Calculated properties

| Compound | Case | Theory | Remark | Result |
|---|---|---|---|---|
| reaction Rh(hfac)(CO)2* + O* → Rh(CF3C(O)CC(CF3)O)(CO)2* + OH* on Rh(211) precovered with 5.6 O per nm² | 1.78 nm² cell, hfac: hexafluoroacetylacetonate | harmonic transition-state theory on r2SCAN+rVV10//rev-vdW-DF2 | the same calculation in rev-vdW-DF2 missed its lab check on clean surfaces' barriers; the layer rearranges into a higher form than its reference, and a lower one may exist; the slab's lower magnetic state isn't used; may be too fast, as any rise to the separated fragments isn't counted | log10 of the forward rate constant in s⁻¹ (200 °C, per site at unit coverages) -5.5; log10 of the forward rate constant in s⁻¹ (300 °C, per site at unit coverages) -2.2; log10 of the forward rate constant in s⁻¹ (400 °C, per site at unit coverages) 0.1 |
| surface reaction SiH4* → SiH3* + H* on silicon-terminated CoSi2(111) precovered with 6.3 CH2CHCH2/nm² | in-plane cell area 1.12 nm² | harmonic transition-state theory on r2SCAN+rVV10//rev-vdW-DF2 | the same calculation in rev-vdW-DF2 missed its lab check on clean surfaces' barriers; the surface itself rearranges; the barrier may be too high, as the path starts above the reactants' lowest state; the layer rearranges into a higher form than its reference, and a lower one may exist; the search may have missed a lower arrangement of the layer; the barrier may be too low, as DFT didn't follow the whole path | log10 of the forward rate constant in s⁻¹ (200 °C) -14.2; log10 of the forward rate constant in s⁻¹ (300 °C) -9.8; log10 of the forward rate constant in s⁻¹ (400 °C) -6.7 |